LAK predicts that NbZrN2 [#123] (uniaxial [001] strain of -1%) has a density of states within about 0.2 eV of the Fermi energy of 0.433 states/eV per atom.

DFT (LDA) gives NbSeTe [P-6m2] a density of states within about 0.2 eV of the Fermi energy of 1.067 states/eV per atom.

revTPSS gives NiPt3MnFe3 [#10] a density of states within about 0.2 eV of the Fermi energy of 0.631 states/eV per atom, a spin polarization P close to the Fermi level of -30.44 % and a maximum spin magnetic moment on a single atom of 3.475 μB.

vdW-DF-C09 gives Cu2AgPt [#166] (uniaxial [0001] strain of -1.6%) a density of states within about 0.2 eV of the Fermi energy of 0.370 states/eV per atom.

DFT (LDA) gives SnAuScLi [#216] a density of states within about 0.2 eV of the Fermi energy of 0.538 states/eV per atom and a mean carrier speed at the Fermi energy of 4.042 10⁵ m/s.

DFT-PBE predicts that VHfN2 [#123] (remark: doubtful) has a density of states within about 0.2 eV of the Fermi energy of 0.795 states/eV per atom and a mean carrier speed at the Fermi energy of 4.172 10⁵ m/s.

PBE+D3 gives Au3Ag3Sb2 [P-6m2] a density of states within about 0.2 eV of the Fermi energy of 0.277 states/eV per atom.

PBE+SOC predicts that MoZr2N3 [#71] (under an applied pressure of 12 GPa) has a density of states within about 0.2 eV of the Fermi energy of 0.397 states/eV per atom.